Relaxed structures from a DFT study of interstitial H in amorphous InGaZnO4 of low density (5.53 g/cm³)

They can include metastable forms and reference structures, such as a clean host or a free molecule. Learned potentials proposed many of the starting structures, and made any amorphous part.

A periodic cell (Ga24HIn24O96Zn24, charge +1), relaxed in r2SCAN:
169
Lattice="13.157 0 0 0 13.157 0 0 0 13.157" pbc="T T T"
O 10.537 9.77 0.08
O 7.934 12.251 0.1
Zn 3.577 12.944 0.331
O 8.616 4.795 0.361
In 4.873 8.396 0.402
Zn 0.412 13.084 0.393
O 2.619 4.739 0.548
O 3.361 1.676 0.665
O 6.438 1.718 0.653
Zn 4.946 2.883 0.714
Ga 9.472 13.111 0.735
In 2.265 10.213 0.765
O 10.778 6.856 0.883
Zn 9.473 8.353 0.996
In 6.226 11.455 1.044
In 7.98 2.952 1.098
Ga 12.061 10.213 1.083
In 6.933 6.158 1.212
O 3.182 8.486 1.524
O 4.056 11.493 1.516
O 12.408 11.97 1.523
O 0.739 6.375 1.551
O 5.951 4.331 1.739
In 10.509 4.827 1.667
Ga 0.073 2.474 1.782
O 11.526 2.949 1.981
O 5.865 7.756 2.207
O 0.96 0.91 2.324
Ga 1.999 5.267 2.268
Zn 12.326 7.182 2.321
O 9.753 0.342 2.441
Zn 2.652 1.926 2.496
O 11.93 9.085 2.572
O 1.43 10.664 2.625
O 1.375 3.531 2.713
O 8.992 3.57 2.838
O 8.232 6.367 2.761
O 9.068 8.999 2.786
O 6.697 10.864 2.908
Zn 10.315 2.074 3.151
O 4.284 2.742 3.207
O 3.552 5.749 3.16
Ga 4.907 4.492 3.284
O 11.574 5.603 3.315
In 4.012 7.978 3.375
Zn 3.672 11.811 3.414
In 0.299 12.31 3.369
In 7.414 8.205 3.718
Ga 10.552 9.351 3.802
O 5.016 13.13 4.029
O 1.979 7.921 4.112
Ga 1.791 9.772 4.194
Ga 6.592 12.087 4.227
Zn 9.922 12.685 4.191
In 8.151 5.048 4.306
O 3.636 10.033 4.318
O 2.156 12.556 4.455
Ga 4.652 1.649 4.687
O 5.936 4.973 4.747
O 10.192 10.889 4.723
Ga 12.302 4.807 4.795
O 12.098 12.967 4.836
O 8.015 13.085 4.793
Zn 1.507 3.261 4.874
O 5.587 8.22 4.862
O 10.216 1.572 4.995
O 1.026 5.173 5.009
O 12.726 2.965 5.144
O 0.443 10.399 5.229
O 11.062 8.359 5.272
O 2.886 1.996 5.383
O 8.162 6.926 5.389
Ga 1.849 6.767 5.529
In 8.25 1.774 5.684
O 6.038 2.165 5.712
O 6.403 11.081 5.744
Zn 5.451 6.605 5.827
Zn 4.938 9.908 5.757
Ga 11.91 1.43 5.867
O 8.298 3.834 5.949
Ga 2.199 0.358 5.98
Zn 12.703 8.942 6.085
O 11.455 5.559 6.226
O 3.511 6.497 6.282
Zn 12.882 11.847 6.317
In 9.934 7.044 6.464
Zn 10.099 10.462 6.548
O 0.671 7.559 6.683
O 0.541 0.429 6.827
In 6.372 3.926 6.782
Zn 7.24 12.245 6.965
O 11.926 10.583 7.522
O 8.183 0.853 7.561
O 11.212 1.419 7.649
O 5.899 5.848 7.628
O 4.378 10.242 7.628
O 3.067 13.141 7.589
In 12.944 5.935 7.702
O 9.65 8.851 7.671
O 8.773 11.336 7.783
O 6.901 8.556 8.055
O 8.926 6 8.168
Zn 9.729 0.017 8.321
In 3.539 6.104 8.306
Ga 4.301 11.972 8.301
O 5.939 12.779 8.367
Ga 7.288 6.757 8.5
O 6.504 2.928 8.568
O 11.511 7.149 8.609
Ga 8.306 9.749 8.604
O 0.645 2.64 8.695
O 1.533 5.7 8.669
Ga 11.958 2.67 8.8
O 11.658 4.483 8.812
Zn 11.256 9 8.817
Ga 5.244 9.124 8.783
In 1.502 0.779 8.882
Ga 6.892 1.128 8.972
O 3.722 4.29 9.247
Ga 10.434 5.777 9.214
Zn 12.254 11.571 9.225
O 4.031 7.856 9.403
Zn 1.756 3.998 9.532
O 0.661 12.348 9.834
O 10.595 12.403 9.848
O 3.686 11.758 10.07
In 5.28 3.426 10.204
O 6.084 9.941 10.167
O 8.214 0.841 10.342
O 7.123 6.928 10.327
O 8.872 9.687 10.391
H 7.79 3.387 10.54
O 1.471 9.328 10.501
O 11.838 9.879 10.451
O 5.688 1.404 10.561
O 2.644 1.509 10.582
O 11.467 2.316 10.564
Zn 4.131 0.345 10.82
Zn 1.892 11.301 10.845
Ga 2.925 8.27 10.858
O 10.058 5.989 10.997
O 7.206 3.913 11.107
In 10.141 0.928 11.171
O 1.069 4.09 11.389
In 7.322 8.767 11.435
Zn 4.942 10.827 11.433
Ga 13.102 8.979 11.469
In 10.226 10.876 11.473
In 8.125 5.707 11.677
O 2.7 6.647 11.723
O 12.759 7.181 11.684
Zn 12.467 3.218 11.891
In 7.02 0.67 12.101
O 4.343 3.734 12.082
O 3.633 9.46 12.114
In 2.304 2.665 12.294
Ga 11.256 6.346 12.337
O 5.218 12.542 12.387
Ga 3.905 5.475 12.553
O 10.679 12.608 12.568
In 0.924 5.809 12.662
O 5.4 6.471 12.839
O 1.925 12.059 12.76
O 6.251 9.794 12.923
O 9.094 1.619 12.984
O 11.993 4.757 12.963
O 8.076 7.495 12.958
O 0.354 1.957 13.121
O 0.311 9.637 13.15

A periodic cell (Ga24HIn24O96Zn24, charge +1), relaxed in HSE06:
169
Lattice="13.157 0 0 0 13.157 0 0 0 13.157" pbc="T T T"
O 0.314 9.643 0.008
O 10.539 9.775 0.089
O 7.899 12.284 0.117
O 8.585 4.806 0.338
Zn 3.573 12.954 0.328
In 4.868 8.41 0.415
Zn 0.42 13.085 0.394
O 2.626 4.752 0.548
O 6.454 1.775 0.599
O 3.371 1.696 0.65
Zn 4.951 2.915 0.685
Ga 9.455 13.11 0.723
In 2.257 10.228 0.791
O 10.762 6.828 0.884
Zn 9.475 8.352 1.003
In 6.207 11.464 1.041
In 8.008 2.959 1.055
Ga 12.062 10.216 1.092
In 6.913 6.159 1.194
O 0.738 6.364 1.545
O 3.195 8.521 1.542
O 4.043 11.512 1.52
O 12.426 11.968 1.525
O 5.916 4.356 1.73
In 10.528 4.812 1.67
Ga 0.086 2.475 1.781
O 11.546 2.953 1.997
O 5.858 7.753 2.21
O 0.977 0.916 2.319
Ga 2.004 5.269 2.265
Zn 12.318 7.173 2.311
O 9.794 0.325 2.415
Zn 2.668 1.955 2.478
O 11.899 9.077 2.569
O 1.417 10.663 2.647
O 1.378 3.535 2.709
O 9.001 3.57 2.797
O 8.189 6.328 2.756
O 9.045 8.966 2.81
O 6.68 10.936 2.899
Zn 10.307 2.059 3.134
O 4.272 2.769 3.244
O 3.544 5.763 3.167
Ga 4.9 4.509 3.283
O 11.57 5.597 3.321
In 4.02 7.993 3.379
Zn 3.685 11.826 3.428
In 0.314 12.332 3.363
In 7.414 8.131 3.722
Ga 10.533 9.354 3.804
O 4.995 0.018 4.035
O 2.014 7.938 4.147
Ga 1.817 9.789 4.213
Ga 6.571 12.142 4.223
Zn 9.89 12.676 4.169
In 8.137 5.016 4.291
O 3.658 10.041 4.316
O 2.151 12.545 4.47
Ga 4.641 1.681 4.717
O 5.941 4.967 4.742
O 10.195 10.894 4.721
O 8.004 13.135 4.733
Ga 12.303 4.813 4.803
O 12.131 12.973 4.838
Zn 1.497 3.262 4.888
O 5.597 8.199 4.866
O 10.21 1.561 4.986
O 1.023 5.176 5.005
O 12.714 2.975 5.165
O 11.041 8.386 5.293
O 0.48 10.376 5.272
O 2.872 1.992 5.405
O 8.192 6.888 5.369
Ga 1.858 6.757 5.534
In 8.252 1.758 5.701
O 6.029 2.177 5.745
O 6.368 11.148 5.738
Zn 5.427 6.578 5.832
Zn 4.966 9.905 5.753
Ga 11.895 1.428 5.856
O 8.297 3.811 5.926
Ga 2.202 0.35 5.991
Zn 12.719 8.916 6.068
O 11.465 5.586 6.228
O 3.506 6.473 6.309
Zn 12.903 11.836 6.314
In 9.932 7.036 6.456
Zn 10.123 10.429 6.546
O 0.673 7.532 6.687
In 6.399 3.924 6.796
O 0.558 0.407 6.851
Zn 7.222 12.219 7.012
O 11.93 10.583 7.537
O 8.177 0.827 7.562
O 11.21 1.411 7.638
O 5.934 5.836 7.626
O 4.402 10.23 7.634
O 3.076 13.132 7.597
In 12.938 5.931 7.713
O 9.673 8.821 7.692
O 8.777 11.304 7.769
O 6.914 8.559 8.071
O 8.943 6.009 8.174
In 3.511 6.098 8.322
Ga 4.3 11.956 8.303
Zn 9.731 13.145 8.312
O 5.93 12.777 8.401
Ga 7.302 6.759 8.506
O 6.542 2.928 8.58
Ga 8.336 9.727 8.613
O 0.631 2.605 8.726
O 1.524 5.66 8.653
O 11.553 7.135 8.67
Ga 11.947 2.652 8.802
O 11.642 4.463 8.788
Zn 11.305 8.991 8.806
Ga 5.248 9.107 8.795
In 1.505 0.76 8.882
Ga 6.899 1.123 8.985
O 3.732 4.281 9.224
Ga 10.446 5.771 9.219
Zn 12.256 11.568 9.243
O 4.016 7.846 9.399
Zn 1.757 3.968 9.528
O 0.668 12.345 9.839
O 10.596 12.397 9.851
O 3.683 11.755 10.068
In 5.277 3.432 10.194
O 6.053 9.912 10.194
O 8.202 0.781 10.349
H 7.718 3.596 10.253
O 7.152 6.96 10.327
O 8.849 9.714 10.41
O 1.467 9.317 10.518
O 11.842 9.867 10.469
O 5.69 1.426 10.561
O 2.644 1.505 10.58
O 11.444 2.305 10.565
Zn 4.143 0.348 10.792
Zn 1.893 11.294 10.85
Ga 2.925 8.267 10.867
O 7.221 3.99 10.982
O 10.07 5.974 11.002
In 10.122 0.917 11.162
O 1.076 4.082 11.398
In 7.312 8.78 11.449
Zn 4.923 10.826 11.443
Ga 13.106 8.972 11.492
In 10.237 10.861 11.472
In 8.137 5.731 11.667
O 2.687 6.642 11.716
O 12.763 7.18 11.727
Zn 12.469 3.2 11.887
In 7.007 0.667 12.093
O 4.337 3.758 12.059
O 3.626 9.448 12.126
In 2.308 2.658 12.281
Ga 11.26 6.328 12.343
O 5.207 12.552 12.38
Ga 3.897 5.489 12.548
O 10.641 12.593 12.551
In 0.926 5.796 12.665
O 5.377 6.497 12.844
O 1.928 12.052 12.769
O 6.242 9.799 12.94
O 9.112 1.62 12.977
O 11.994 4.743 12.963
O 8.063 7.503 12.958
O 0.367 1.958 13.124

A periodic cell (Ga24HIn24O96Zn24, charge +1), relaxed in r2SCAN:
169
Lattice="13.157 0 0 0 13.157 0 0 0 13.157" pbc="T T T"
O 10.508 9.777 0.061
O 7.937 12.251 0.094
Zn 3.565 12.936 0.306
O 8.759 4.839 0.425
In 4.84 8.428 0.388
Zn 0.393 13.084 0.366
O 3.355 1.659 0.65
Zn 4.958 2.87 0.624
O 2.596 4.797 0.588
O 6.436 1.686 0.695
Ga 9.468 13.116 0.725
In 2.236 10.227 0.766
O 10.794 6.883 0.892
In 7.94 3.023 0.986
Zn 9.477 8.341 0.997
In 6.906 6.18 1.145
Ga 12.041 10.215 1.061
In 6.22 11.504 1.057
O 3.146 8.493 1.508
O 4.04 11.493 1.51
O 12.41 11.965 1.502
O 0.695 6.366 1.586
O 5.919 4.365 1.662
In 10.54 4.81 1.668
Ga 0.075 2.456 1.788
O 11.539 2.949 2.016
O 5.839 7.764 2.17
O 0.972 0.899 2.314
Ga 1.972 5.281 2.313
Zn 12.3 7.197 2.341
O 9.793 0.309 2.43
Zn 2.67 1.926 2.472
O 11.909 9.104 2.559
O 1.41 10.656 2.632
O 1.383 3.513 2.703
O 8.938 3.542 2.821
O 8.142 6.368 2.757
O 9.049 8.977 2.783
O 6.683 10.884 2.913
Zn 10.252 2.068 3.119
O 4.295 2.743 3.197
Ga 4.905 4.491 3.231
O 3.552 5.759 3.174
O 11.525 5.616 3.341
In 4.002 7.991 3.35
Zn 3.683 11.824 3.408
In 0.294 12.315 3.352
In 7.397 8.175 3.716
Ga 10.537 9.353 3.791
O 5.02 13.134 4.035
O 1.987 7.939 4.121
Ga 1.807 9.792 4.205
Ga 6.599 12.097 4.241
Zn 9.937 12.687 4.192
In 8.14 5.015 4.278
O 3.654 10.039 4.309
O 2.154 12.538 4.45
Ga 4.662 1.66 4.679
O 5.931 4.933 4.712
O 10.176 10.881 4.716
Zn 1.517 3.251 4.84
Ga 12.309 4.795 4.779
O 12.099 12.956 4.833
O 8.03 13.084 4.804
O 1.039 5.182 4.901
O 5.58 8.199 4.855
O 10.228 1.578 4.982
O 12.745 2.967 5.152
O 11.091 8.342 5.237
O 0.468 10.386 5.264
O 2.893 1.994 5.372
O 8.179 6.895 5.411
Ga 1.84 6.755 5.508
In 8.271 1.776 5.686
O 6.042 2.139 5.733
Zn 5.37 6.538 5.737
Zn 4.952 9.904 5.751
O 6.402 11.093 5.761
Ga 11.916 1.432 5.859
Ga 2.208 0.356 5.964
O 8.297 3.836 5.95
Zn 12.72 8.921 6.076
O 11.492 5.533 6.238
O 3.486 6.464 6.285
Zn 12.898 11.846 6.312
In 9.986 7.026 6.428
Zn 10.11 10.476 6.541
O 0.672 7.525 6.684
O 0.547 0.435 6.811
In 6.375 3.893 6.794
Zn 7.24 12.269 6.978
O 11.929 10.575 7.508
O 8.19 0.869 7.568
O 11.225 1.431 7.643
O 5.891 5.848 7.564
O 9.666 8.842 7.645
O 4.395 10.238 7.641
O 3.069 13.132 7.572
In 12.969 5.904 7.725
O 8.782 11.342 7.778
O 6.918 8.58 8.053
O 8.945 6.029 8.179
Zn 9.721 0.026 8.339
In 3.558 6.069 8.306
Ga 7.309 6.777 8.284
Ga 4.316 11.987 8.292
O 5.944 12.808 8.375
O 6.562 2.976 8.608
O 11.534 7.151 8.588
Ga 8.343 9.752 8.588
O 0.665 2.654 8.698
O 1.568 5.641 8.66
Ga 11.975 2.671 8.801
O 11.663 4.488 8.844
Zn 11.285 9.003 8.788
Ga 5.254 9.131 8.798
In 1.498 0.777 8.861
Ga 6.911 1.165 8.998
Ga 10.456 5.797 9.219
Zn 12.267 11.57 9.204
O 3.821 4.316 9.329
O 4.112 7.803 9.45
Zn 1.838 3.962 9.568
O 0.69 12.319 9.791
O 10.625 12.405 9.837
O 3.712 11.768 10.063
O 7.014 6.854 10.241
O 6.095 9.883 10.217
O 8.213 0.699 10.33
In 5.444 3.514 10.32
O 8.9 9.672 10.377
O 11.851 9.873 10.434
H 6.081 6.715 10.482
O 1.484 9.314 10.475
O 5.703 1.435 10.573
O 2.605 1.474 10.577
O 11.481 2.301 10.559
Zn 4.147 0.381 10.788
Zn 1.915 11.297 10.828
Ga 2.931 8.258 10.861
O 10.031 6.095 10.979
In 10.117 0.948 11.158
O 1.063 4.09 11.398
Ga 13.115 8.97 11.448
Zn 4.947 10.849 11.431
In 7.394 8.856 11.521
In 10.261 10.901 11.452
O 7.018 3.945 11.581
In 8.18 5.543 11.673
O 2.671 6.649 11.722
O 12.757 7.177 11.675
Zn 12.462 3.225 11.883
In 7.026 0.695 12.103
O 4.226 3.713 12.093
O 3.631 9.479 12.094
In 2.28 2.637 12.284
Ga 11.243 6.374 12.343
O 5.22 12.549 12.385
Ga 3.875 5.471 12.564
O 10.685 12.629 12.555
In 0.909 5.806 12.688
O 5.363 6.529 12.742
O 1.911 12.051 12.742
O 11.97 4.769 12.944
O 8.09 7.442 12.879
O 9.088 1.623 12.971
O 6.262 9.812 12.97
O 0.332 1.95 13.12
O 0.294 9.636 13.132

A periodic cell (Ga24HIn24O96Zn24, charge +1), relaxed in HSE06:
169
Lattice="13.157 0 0 0 13.157 0 0 0 13.157" pbc="T T T"
O 10.506 9.787 0.071
O 7.908 12.275 0.101
Zn 3.565 12.944 0.3
O 8.778 4.822 0.417
In 4.829 8.44 0.398
Zn 0.403 13.09 0.364
O 3.364 1.677 0.629
Zn 4.968 2.899 0.585
O 2.601 4.815 0.585
O 6.447 1.724 0.664
Ga 9.451 13.115 0.714
In 2.224 10.245 0.793
O 10.784 6.863 0.883
In 7.961 3.022 0.973
Zn 9.486 8.339 1.003
In 6.202 11.511 1.047
In 6.877 6.18 1.13
Ga 12.041 10.222 1.069
O 3.157 8.533 1.526
O 4.025 11.511 1.51
O 12.43 11.966 1.501
O 0.699 6.367 1.577
O 5.896 4.382 1.651
In 10.547 4.798 1.665
Ga 0.082 2.464 1.779
O 11.549 2.954 2.018
O 5.83 7.761 2.17
O 0.983 0.913 2.306
Ga 1.976 5.289 2.305
Zn 12.29 7.189 2.323
O 9.839 0.297 2.401
Zn 2.682 1.962 2.443
O 11.874 9.098 2.552
O 1.38 3.524 2.697
O 8.107 6.325 2.737
O 1.392 10.656 2.654
O 8.938 3.53 2.806
O 9.025 8.949 2.8
O 6.662 10.961 2.902
Zn 10.255 2.055 3.108
O 4.275 2.775 3.227
Ga 4.899 4.509 3.224
O 3.546 5.775 3.172
O 11.521 5.606 3.336
In 0.307 12.342 3.342
In 4.007 8.006 3.354
Zn 3.697 11.839 3.417
In 7.397 8.104 3.711
Ga 10.513 9.361 3.789
O 4.996 0.026 4.038
O 2.02 7.957 4.154
Ga 1.832 9.812 4.223
Ga 6.577 12.16 4.232
Zn 9.904 12.681 4.166
In 8.124 4.981 4.257
O 3.675 10.05 4.306
O 2.147 12.531 4.459
Ga 4.645 1.696 4.702
O 5.936 4.935 4.697
O 10.173 10.888 4.715
O 8.019 13.144 4.728
Ga 12.306 4.806 4.784
O 12.132 12.961 4.832
Zn 1.503 3.257 4.85
O 1.033 5.188 4.903
O 5.592 8.186 4.853
O 10.224 1.563 4.976
O 12.73 2.98 5.169
O 11.066 8.369 5.248
O 0.511 10.363 5.314
O 2.876 1.994 5.39
O 8.201 6.86 5.373
Ga 1.852 6.747 5.513
In 8.271 1.766 5.695
Zn 5.364 6.522 5.741
Zn 4.984 9.908 5.741
Ga 11.905 1.429 5.848
O 6.029 2.157 5.754
O 6.369 11.17 5.753
O 8.293 3.817 5.929
Ga 2.209 0.351 5.97
Zn 12.735 8.889 6.04
O 11.497 5.573 6.232
O 3.489 6.448 6.301
Zn 12.918 11.836 6.308
In 9.972 7.024 6.406
Zn 10.129 10.451 6.541
O 0.675 7.504 6.683
O 0.562 0.418 6.829
In 6.398 3.89 6.806
Zn 7.22 12.245 7.032
O 11.924 10.589 7.525
O 8.178 0.845 7.564
O 11.223 1.419 7.634
O 5.923 5.836 7.558
O 4.431 10.229 7.644
O 3.076 13.12 7.575
In 12.961 5.907 7.729
O 9.692 8.814 7.66
O 8.781 11.309 7.772
O 6.936 8.569 8.078
O 8.964 6.045 8.173
Zn 9.726 0.012 8.324
In 3.539 6.063 8.311
Ga 7.319 6.764 8.305
Ga 4.315 11.973 8.291
O 5.934 12.808 8.42
O 6.577 2.978 8.616
O 1.564 5.596 8.617
Ga 8.377 9.725 8.599
O 0.65 2.618 8.728
O 11.585 7.139 8.667
Ga 11.964 2.656 8.801
O 11.645 4.469 8.803
Zn 11.34 8.997 8.77
Ga 5.261 9.111 8.805
In 1.501 0.758 8.857
Ga 6.914 1.171 9.008
Ga 10.468 5.79 9.215
Zn 12.259 11.575 9.224
O 3.834 4.318 9.314
O 4.087 7.799 9.432
Zn 1.838 3.94 9.554
O 0.687 12.322 9.798
O 10.608 12.402 9.843
O 3.709 11.762 10.058
O 7.029 6.849 10.246
O 6.067 9.84 10.247
O 8.207 0.717 10.342
In 5.449 3.525 10.311
O 8.876 9.685 10.401
H 6.107 6.695 10.496
O 1.48 9.309 10.489
O 11.851 9.868 10.45
O 2.611 1.463 10.568
O 5.708 1.457 10.582
O 11.453 2.304 10.558
Zn 4.165 0.38 10.754
Zn 1.911 11.295 10.83
Ga 2.929 8.258 10.863
O 10.048 6.055 10.982
In 10.108 0.94 11.157
O 1.077 4.084 11.399
Zn 4.929 10.844 11.434
In 7.38 8.857 11.538
Ga 13.116 8.969 11.467
In 10.264 10.886 11.452
O 6.987 4.01 11.573
In 8.202 5.548 11.684
O 2.659 6.647 11.709
O 12.764 7.181 11.711
Zn 12.472 3.214 11.872
In 7.018 0.696 12.101
O 4.21 3.733 12.069
O 3.627 9.466 12.099
In 2.288 2.628 12.26
Ga 11.254 6.355 12.343
O 5.216 12.55 12.377
O 10.651 12.615 12.54
Ga 3.864 5.483 12.552
In 0.913 5.796 12.688
O 1.914 12.045 12.749
O 5.337 6.551 12.751
O 11.989 4.762 12.942
O 8.075 7.434 12.877
O 9.092 1.622 12.966
O 6.258 9.807 12.989
O 0.347 1.955 13.116
O 0.295 9.646 13.143
